Simulation summary

1. ordered Mg$_{0.75}$Cd$_{0.25}$Te in P-43m, Zn$_{\mathrm{Mg}}$, ordered alloy, elemental reference states for all atomic chemical potentials: r2SCAN+rVV10 with HSE06 band edges (remark: not checked against measurements) formation energy with Fermi level in mid gap 1.08 eV, most stable charge with Fermi level in mid gap 0.00 e
2. ordered Mg$_{0.125}$Zn$_{0.875}$Se in F-43m, W$_{\mathrm{Zn}}$, ordered alloy, 4-fold Se-coordinated 4b site, mean host bond length 2.47 Å, pure-element chemical potentials: r2SCAN with HSE06 band edges (remark: not checked against measurements) formation energy with Fermi level in mid gap 4.03 eV, most stable charge with Fermi level in mid gap 2 e
3. Al$_3$YN$_4$ in Cm, Se$_{\mathrm{N}}$, chemically ordered alloy, 2a site, 4 Al neighbors, mean bond length 2.02 Å, elemental reservoirs: DFT-HSE06 (remark: not checked against measurements) formation energy with Fermi level in mid gap -0.78 eV, most stable charge with Fermi level in mid gap 1 e, formation energy with Fermi level at valence band top (charge +1) -2.65 eV
4. ordered Hf$_{0.5}$Zr$_{0.5}$O$_2$ in P2$_1$, Pt$_{\mathrm{i}}$, ordered alloy, under the most favorable growth conditions for the defect, Δμ_Pt = 0 eV relative to the elemental phase: r2SCAN with HSE06 band edges (remark: a lower state may be missing; not checked against measurements) formation energy with Fermi level in mid gap 6.27 eV
5. BiSbTe$_3$ in P2/m, N$_{\mathrm{i}}$, ordered alloy, elemental reference states for all atomic chemical potentials: rev-vdW-DF2 with HSE06 band edges (remark: an unsure finite-size correction; a lower state may be missing; not checked against measurements) formation energy with Fermi level in mid gap 2.20 eV, most stable charge with Fermi level in mid gap -1 e
6. ordered AlSb$_{0.75}$As$_{0.25}$ in P-43m, Fe$_{\mathrm{i}}$, ordered alloy, elemental reference states for all atomic chemical potentials: rev-vdW-DF2 with HSE06 band edges (remark: a lower state may be missing; not checked against measurements) formation energy with Fermi level in mid gap 1.95 eV, most stable charge with Fermi level in mid gap 1 e
7. galena (lead sulfide) in Fm-3m, O$_{\mathrm{S}}$, each chemical potential set to the energy per atom of the pure element: DFT-HSE06 (remark: not checked against measurements) formation energy with Fermi level in mid gap -0.30 eV, most stable charge with Fermi level in mid gap 0.00 e, formation energy with Fermi level at valence band top (charge 0) -0.30 eV
8. InAlP2 in P-4m2, interstitial Co, with the pure elements as reservoirs: r2SCAN with HSE06 band edges (remark: a lower state may be missing; not checked against measurements) formation energy with Fermi level in mid gap 1.68 eV, most stable charge with Fermi level in mid gap 1 e
9. ordered In$_{0.25}$Al$_{0.75}$P in P-43m, Gd$_{\mathrm{Al}}$, ordered alloy, elemental reference states for all atomic chemical potentials: r2SCAN with HSE06 band edges (remark: not converged with the cell's size; the guest's 4f shell is frozen; not checked against measurements) formation energy with Fermi level in mid gap -0.16 eV, most stable charge with Fermi level in mid gap 0.00 e
10. ordered Ga$_{0.75}$Al$_{0.25}$P in P-43m, Na$_{\mathrm{i}}$, ordered alloy, elemental reference states for all atomic chemical potentials: r2SCAN with HSE06 band edges (remark: a lower state may be missing; not checked against measurements) formation energy with Fermi level in mid gap 1.20 eV, most stable charge with Fermi level in mid gap 1 e
11. cubic SrTiO3 in Pm-3m, Gd on Ti's site, with the pure elements as reservoirs: rev-vdW-DF2 with HSE06 band edges (remark: the guest's 4f shell is frozen; not checked against measurements) formation energy with Fermi level in mid gap 2.85 eV, most stable charge with Fermi level in mid gap -1 e
12. InAl3As4 in P-43m, Ba on Al's site, an ordered alloy, with the pure elements as reservoirs: r2SCAN with HSE06 band edges (remark: not converged with the cell's size; not checked against measurements) formation energy with Fermi level in mid gap 1.42 eV, most stable charge with Fermi level in mid gap -1 e
13. Pb2ZrTiO6 in R3m, Ir on Ti's site, with the pure elements as reservoirs: r2SCAN with HSE06 band edges (remark: not checked against measurements) formation energy with Fermi level in mid gap 7.98 eV, most stable charge with Fermi level in mid gap -1 e
14. ordered Mg$_{0.5}$Zn$_{0.5}$Se in P-4m2, Ag$_{\mathrm{Mg}}$, ordered alloy, elemental reference states for all atomic chemical potentials: rev-vdW-DF2 with HSE06 band edges (remark: not checked against measurements) formation energy with Fermi level in mid gap 2.96 eV, most stable charge with Fermi level in mid gap -1 e
15. ordered Mg$_{0.25}$Zn$_{0.75}$Se in P-43m, Ar$_{\mathrm{i}}$, ordered alloy, elemental reference states for all atomic chemical potentials: rev-vdW-DF2 with HSE06 band edges (remark: a lower state may be missing; not checked against measurements) formation energy with Fermi level in mid gap 3.24 eV, most stable charge with Fermi level in mid gap 0.00 e
16. B1 lead selenide, Si$_{\mathrm{i}}$, each chemical potential set to the energy per atom of the pure element: rev-vdW-DF2 with HSE06 band edges (remark: a lower state may be missing; not checked against measurements) formation energy with Fermi level in mid gap 1.98 eV, most stable charge with Fermi level in mid gap 4 e
17. ordered ZnSe$_{0.25}$S$_{0.75}$ in P-43m, Pt$_{\mathrm{i}}$, ordered alloy, elemental reference states for all atomic chemical potentials: DFT-HSE06 (remark: a lower state may be missing; a hybrid suits this metal reservoir poorly; not checked against measurements) formation energy with Fermi level in mid gap 2.20 eV, most stable charge with Fermi level in mid gap 0.00 e, formation energy with Fermi level at valence band top (charge +2) 0.78 eV, formation energy with Fermi level at valence band top (charge +1) 1.48 eV, formation energy with Fermi level at valence band top (charge 0) 2.20 eV
18. orthorhombic antimony trisulfide, Nb$_{\mathrm{Sb}}$, Wyckoff position 4c, 5-fold coordinated by S, mean distance 2.70 Å, elemental reservoirs: r2SCAN+rVV10 with HSE06 band edges (remark: not checked against measurements) formation energy with Fermi level in mid gap -1.61 eV, most stable charge with Fermi level in mid gap 2 e
19. carbon in Fd-3m, Zn$_{\mathrm{i}}$, each chemical potential set to the energy per atom of the pure element: rev-vdW-DF2 with HSE06 band edges (remark: a lower state may be missing; not checked against measurements) formation energy with Fermi level in mid gap 18.19 eV, most stable charge with Fermi level in mid gap 0.00 e
20. ferroelectric lithium niobate in R3c, Bi$_{\mathrm{Li}}$, each chemical potential set to the energy per atom of the pure element: r2SCAN with HSE06 band edges (remark: not checked against measurements) formation energy with Fermi level in mid gap 2.37 eV, most stable charge with Fermi level in mid gap 2 e
21. luzonite Ga$_{0.75}$Al$_{0.25}$As, Ca$_{\mathrm{Ga}}$, ordered alloy, elemental reference states for all atomic chemical potentials: rev-vdW-DF2 with HSE06 band edges (remark: not checked against measurements) formation energy with Fermi level in mid gap 0.30 eV, most stable charge with Fermi level in mid gap -1 e